## tetragonal HfNbRh6 [P4/mmm]
PBEsol results
density of electronic states g(E) within roughly 0.4 eV on either side of the Fermi level: 0.747 states/eV per atom
mixing enthalpy with respect to Pm-3m NbRh3 and Pm-3m HfRh3: -10.81 meV per atom

## pašavaite (Pd3Pb2Te2)
r²SCAN+rVV10 results
density of electronic states g(E) within roughly 0.4 eV on either side of the Fermi level: 0.310 states/eV per atom

## trigonal IrGe4 [P3_121], Ir-site Sn, on 1 of 6 sublattice sites
r²SCAN+SOC results
density of electronic states g(E) within roughly 0.4 eV on either side of the Fermi level: 0.281 states/eV per atom

## rhombohedral Mg2Ni3As [R-3m], Ni-site Zn, on 1 of 12 sublattice sites
AM05 results
density of electronic states g(E) within roughly 0.4 eV on either side of the Fermi level: 0.501 states/eV per atom

## orthorhombic La5Ni2Al [Fmmm]
HSE06 results
density of electronic states g(E) within roughly 0.4 eV on either side of the Fermi level: 0.852 states/eV per atom

## orthorhombic TaMoSi [Pnma]
vdW-DF2 results
density of electronic states g(E) within roughly 0.4 eV on either side of the Fermi level: 0.720 states/eV per atom

## cubic NiBiSe [P2_13]
r2SCAN results
density of electronic states g(E) within roughly 0.4 eV on either side of the Fermi level: 0.480 states/eV per atom

## trigonal Sr3Cu4As4 [P-3m1], Sr-site La (site 2 of 2), on 1 of 9 sublattice sites
r²SCAN+rVV10 results
density of electronic states g(E) within roughly 0.4 eV on either side of the Fermi level: 0.343 states/eV per atom

## orthorhombic Mg5YPt [Cmcm], Pt-site Cu, on 1 of 6 sublattice sites
r2SCAN results
density of electronic states g(E) within roughly 0.4 eV on either side of the Fermi level: 0.454 states/eV per atom

## orthorhombic SrCaCuGe2Si [Fmmm], neutral native Ge interstitial, calculated in a cell of 24 atoms
HSEsol results
density of electronic states g(E) within roughly 0.4 eV on either side of the Fermi level: 0.195 states/eV per atom

## orthorhombic AuCu4Sn3 [Pmm2], neutral Sn-on-Au antisite, calculated in a cell of 32 atoms
AM05 results
density of electronic states g(E) within roughly 0.4 eV on either side of the Fermi level: 0.346 states/eV per atom

## CrFe2GaC [P4/mmm], neutral Ga-on-Fe antisite, 30-atom cell
PBEsol results
density of electronic states g(E) within roughly 0.4 eV on either side of the Fermi level: 0.833 states/eV per atom
spin polarization near the Fermi level: -14.25 %
cell spin magnetic moment: 15.47 μB
maximum local spin moment: 0.997 μB